Simulation summary

formula	symmetry	system	theory	remark	result	observed
(021) FeCoO3 surface	No. 62	-	r2SCAN+U	-	surface energy 1.61 J/m²	-
Bi2Mg3	No. 122	-	r2SCAN	-	formation energy -0.33 eV per atom	Bi2Mg3 (P-3m1): formation enthalpy -36.5 kcal/mol
(101) Re2W2Ca4Sr7O24 surface	No. 88	-	r2SCAN	may be polar	surface energy 0.81 J/m²	-
Zr4Ni4GaGe2As	R3m	-	r2SCAN with the gap of HSE06, with independent particles	-	film's extinction coefficient k at 365 nm 2.69; film's refractive index n at 365 nm 3.78	-
Ac2Ge2O7	No. 14	-	r2SCAN	-	bulk modulus 84 GPa	-
Zn2HgCs2SiTe6	No. 15	-	r2SCAN+rVV10	-	density 5.32 g/cm³; energy above competing phases 13 meV/atom; cohesive energy 2.75 eV/atom	-
Sr5Ca4MgTe10	R-3m	-	r2SCAN	-	density 4.58 g/cm³; energy above competing phases 26 meV/atom; cohesive energy 3.96 eV/atom	-
Au3Lu3Sb4	No. 220	-	r2SCAN+rVV10	-	net magnetic moment 0.00 μB per atom	-
ZrHfO	No. 157	-	r2SCAN	-	phonon-limited resistivity at 300 K along the best direction 24.39 μΩ cm; ratio of the highest to the lowest resistivity by direction 2.53; phonon-limited resistivity at 77 K by Ziman's formula in r2SCAN 5.76 μΩ cm; rise of the phonon-limited resistivity with temperature at 300 K in r2SCAN 0.378 % per K; Drude lifetime of the electrons at 300 K in r2SCAN 18.3 fs; plasma energy in r2SCAN 2.56 eV	-
MgRhIn	P42/mmc	-	r2SCAN	-	net magnetic moment 0.00 μB per atom	-
La3VO6	Cmc21	temperature: 300	Boltzmann equation in the hybrid HSE06	-	mean width of the phonons, as a share of their frequency, at 300 K by the Boltzmann equation in HSE06 3.24 %; share of the lattice thermal conductivity that is tunnelling between modes at 300 K by the Boltzmann equation in HSE06 18.76 %	-
GaPdLi2	No. 216	-	r2SCAN	-	formation energy -0.54 eV per atom	-
ScMn6Si6	P6/mmm	-	r2SCAN	-	volume 13.0 Å³ per atom	-
Cu2ZnSiTe3S	Cm	-	r2SCAN with independent particles and HSE06's gap, where absorption reaches 1 per μm	by direct transitions alone, 0.30 eV above the indirect gap	photon energy at which absorption reaches 1 per μm 1.50 eV	-
WTiO5	No. 2	-	r2SCANh	-	formation energy -2.71 eV per atom	-
TiMg2N2	No. 164	spin-orbit: if heavy	r2SCAN	-	logarithmic mean energy of the phonons that couple 38.4 meV; London penetration depth without defects in r2SCAN, with any correction for spin-orbit coupling 55 nm; coherence length without defects in r2SCAN, with any correction for spin-orbit coupling 1676 nm; product of λ and the phonons' mean square energy in r2SCAN, with any correction for spin-orbit coupling 805 meV²	-
BiNd2Li3Te2O12	No. 142	-	r2SCAN	4f moments left out	net magnetic moment 0.00 μB per atom	-
RuWSi	No. 62	-	r2SCAN	-	bulk modulus 291 GPa	-
CoNiPt	Cmcm	(130) surface	r2SCAN	-	work function 4.57 eV	-
TaCu2AgS4	No. 111	-	r2SCAN+rVV10	-	density 5.07 g/cm³; energy above competing phases 8 meV/atom; cohesive energy 4.66 eV/atom	-
(NO)F·3HF	No. 146	-	r2SCAN+rVV10	-	formation energy -1.28 eV per atom	-
PbSn	Immm	-	r2SCAN+rVV10	-	density 9.22 g/cm³; cohesive energy 3.19 eV/atom; states at Fermi level 0.474 per eV per atom	-
Ni7Fe3Gd2	No. 65	-	phonons alone in PBEsol, with the spins held in order, at 300 K	-	phonon-limited resistivity at 300 K 18.26 μΩ cm; phonon-limited mean free path of electrons at 300 K 13.3 nm	-
Zn3CdTe4	No. 215	carriers: electrons	a thermal average over PBEsol's bands (fitted to HSE06's, with spin-orbit coupling)	-	electrons' conductivity mass on HSE06's bands 0.122 mₑ	-
(001) baddeleyite-type TiO2 surface	-	-	r2SCAN	-	surface energy 1.11 J/m²	TiO2 (rutile, P42/mnm): mean surface energy 2.2 J/m² (calorimetry)
Au3Nd3As4	No. 220	-	HSE06	4f levels left out	calculated least direct gap 1.29 eV; calculated band gap with spin-orbit coupling 1.13 eV	-
Ge2Sb2Te3	R-3m	-	rev-vdW-DF2	-	formation energy -0.03 eV per atom	-
V2B2C	No. 166	-	r2SCAN with the coupling to phonons	-	Sommerfeld coefficient γ in r2SCAN 13.29 mJ/(mol K²)	-
beta-MgH2	No. 205	-	r2SCAN	-	density 1.59 g/cm³; energy above competing phases 37 meV/atom; cohesive energy 2.36 eV/atom	MgH2 (P42/mnm): density 1.45 g/cm³, cohesive energy 2.27 eV per atom
YIn11N12	Cmc21	(310) surface	r2SCAN+rVV10	-	surface energy 1.62 J/m²	-
Mg12La	No. 139	-	isotropic Eliashberg theory in r2SCAN	-	superconducting temperature by isotropic Eliashberg theory in r2SCAN 0.0 K	-
NaF3	P-3c1	-	r2SCAN	-	volume 11.7 Å³ per atom	-